{"compound": "CaCuPN", "space_group": "P4/nmm, no. 129", "method": "MACE-MPA-0 (machine-learned potential)", "lowest optical phonon at the zone centre (negative if imaginary) [cm⁻¹]": 105.7}
{"compound": "SmSb2O4Br", "space_group": "P4/mmm", "method": "MACE-MPA-0 (machine-learned potential)", "lowest optical phonon at the zone centre (negative if imaginary) [cm⁻¹]": 58.35}
{"compound": "B11 TiAu", "system": "+2.25% [110]/[001] shear strain", "method": "PET-OMat-S (machine-learned potential)", "lowest optical phonon at the zone centre (negative if imaginary) [cm⁻¹]": 93.78}
{"compound": "CuGaSeTe", "space_group": "I212121, no. 24", "system": "biaxial ε∥ = +2.4%, (100) plane", "method": "PET-OMat-S+D3(BJ) (machine-learned potential)", "lowest optical phonon at the zone centre (negative if imaginary) [cm⁻¹]": 51.20}
{"compound": "Hf2Al", "space_group": "I4/mcm, no. 140", "system": "same cell size and shape as Hf2Si", "method": "PBEsol", "lowest optical phonon at the zone centre (negative if imaginary) [cm⁻¹]": 77.56}
{"compound": "BaSrTe2", "space_group": "R-3m, no. 166", "system": "uniaxial [11-20] strain of +3%", "method": "PBEsol", "lowest optical phonon at the zone centre (negative if imaginary) [cm⁻¹]": 77.75, "mean electronic relative permittivity": 6.236, "long-wavelength refractive index (mean over directions)": 2.497}
{"compound": "In3Ga2P5", "space_group": "Imm2, no. 44", "method": "PBEsol", "lowest optical phonon at the zone centre (negative if imaginary) [cm⁻¹]": 58.98}
{"compound": "KSnFI2", "space_group": "P21/m", "method": "SevenNet-l3i5+D3(BJ) (machine-learned potential)", "remark": "doubtful: it relaxed to a cell whose proportions differ from the given one's by over 8%", "lowest optical phonon at the zone centre (negative if imaginary) [cm⁻¹]": 32.00}
{"compound": "Pb2CGe", "space_group": "P63mc, no. 186", "method": "r2SCAN", "lowest optical phonon at the zone centre (negative if imaginary) [cm⁻¹]": 24.94}
{"compound": "In2Al3As5", "space_group": "Imm2, no. 44", "method": "PBEsol", "lowest optical phonon at the zone centre (negative if imaginary) [cm⁻¹]": 48.46}
{"compound": "Mg2SiGeP4", "space_group": "I-4", "method": "PET-OMat-S (machine-learned potential)", "lowest optical phonon at the zone centre (negative if imaginary) [cm⁻¹]": 114.5}
{"compound": "TiNb3", "space_group": "P4/mmm, no. 123", "method": "SG4", "lowest optical phonon at the zone centre (negative if imaginary) [cm⁻¹]": 105.3}